Formula & Space group & Case & Method & Remark & Result \\
\hline
VW₃CN₃ & P3m1 & neutral carbon vacancy (Vac_C), 32 atoms/cell & r²SCAN+SOC & - & near-Fermi-level density of states (DOS, window half-width ≈ 0.4 eV) 0.430 states/eV per atom \\
GaB₃N₃P & P3m1 & (11-20) surface plane, slab thickness = 5.8 Å & HSE06 & - & average distance from each atom to its closest neighbor 1.554 Å; separation of the film's two opposite outermost atomic planes 5.211 Å; closest atom–atom distance 1.398 Å \\
Pd5Cu4 & I4/mmm & neutral Cu-on-Pd antisite (next to 6 Cu and 6 Pd), 27-atom cell & BEEF-vdW & - & near-Fermi-level density of states (DOS, window half-width ≈ 0.4 eV) 0.817 states/eV per atom \\
Mg3Pd4Al2 & P-3m1 & Ag substituting for Pd (8-fold site), 1 in 16 & HSE06 & - & near-Fermi-level density of states (DOS, window half-width ≈ 0.4 eV) 0.302 states/eV per atom \\
ScGe₃ & Cmcm & neutral nitrogen in an interstitial position (Nᵢ), supercell of 32 atoms, under scandium-rich conditions & LDA & doubtful: it includes the strain energy of another functional's geometry & energy of formation -0.3 eV \\
Ba₆ZrS₈ & Fm-3m & substitutional arsenic on the sulfur site (As_S) (5-fold site), 1 in every 16 substituted & mBEEF & - & total spin moment per cell 1.002 μ_B; highest spin moment of any atom 0.352 μ_B \\
Rb₃RhH₆ & Fm-3m & substitutional barium on the rubidium site (Ba_Rb) (6-fold site), 1 in every 12 substituted & PET-OMat-S (machine-learned potential) & - & ΔE_sub 0.5 eV \\
B₂PSb & R3m & (11-20) surface plane, slab thickness = 8.6 Å & HSE06 & - & calculated band gap 0.8 eV \\
Pb2AlTaO6 & R-3 & neutral O vacancy, 40-atom cell & HSE06 & - & calculated HOMO-LUMO gap 1.619 eV \\
CaTi₂WO₈ & C2/m & (100) surface plane, slab thickness = 10.5 Å & PBEsol & - & surface energy 0.6 J/m² \\
WMoGe₂Si₂ & Amm2 & (010) surface plane, slab thickness = 9.2 Å & LDA & - & work function φ 4.6 eV \\
TiAuAl & F-43m & - & r²SCAN & - & unit cell dimension a 6.068 Å \\
Hf2NiAl3 & R-3m & neutral Ni vacancy, 24-atom cell & LAK & - & near-Fermi-level density of states (DOS, window half-width ≈ 0.4 eV) 0.724 states/eV per atom \\
MgNbRuAl & F-43m & - & PET-MAD-S 1.6 (machine-learned potential) & without LO-TO splitting & top zone-centre optical mode 348 cm⁻¹ \\
Nb₂AlMo & Fm-3m & - & r²SCAN & - & near-Fermi-level density of states (DOS, window half-width ≈ 0.4 eV) 0.838 states/eV per atom \\
rutile VO₂ & - & - & HSE03 & - & highest spin moment of any atom 1.030 μ_B \\
NbW3Ni4Ge4 & Pm & - & rMS-RPBEl & doubtful: it includes the strain energy of another functional's geometry & heat of formation -0.2 eV per atom \\
CaAl2O4 & P21/m & H substituting for O (site 3 of 4), 1 in 16 & r²SCAN+rVV10 & doubtful: it includes the strain energy of another functional's geometry & ΔE_sub 7.7 eV \\
Ca₂Mg₄Zn & R-3m & - & PBEsol+D3(BJ) & - & calculated band gap 0.0 eV \\
ordered Ta₀.₇₅Nb₀.₂₅B & Pm-3m & - & MS-PBEl & - & V/N 12 Å³ per atom \\
Sr₄BiTe₃ & Pm-3m & substitutional iodine on the tellurium site (I_Te), 1 in every 12 substituted & r²SCAN & - & near-Fermi-level density of states (DOS, window half-width ≈ 0.4 eV) 0.477 states/eV per atom \\
AgGaOS & P2₁/c & - & PBEsol & without LO-TO splitting & top zone-centre optical mode 762 cm⁻¹ \\
Sr₄PSe₂ & Cmcm & substitutional tellurium on the phosphorus site (Te_P), 1 in every 6 substituted & TM & - & near-Fermi-level density of states (DOS, window half-width ≈ 0.4 eV) 0.469 states/eV per atom \\
Al₆Ge₅ & R-3c & substitutional selenium on the germanium site (Se_Ge) (4-fold site), 1 in every 30 substituted & r²SCAN & - & unit cell dimension a 11.45 Å; cell length c 11.69 Å; average distance from the dopant site to its 4 nearest neighbors 2.586 Å; volume change per atom 0.060 % \\